Calculations on MgZnZrTiN4 (P2/m) with r²SCAN (remark: doubtful: the cell and its end members may not have kept one structure) yield a ΔE_mix vs. P2/m Mg2ZrTiN4 and P2/m Zn2ZrTiN4 of -9.530 meV per atom.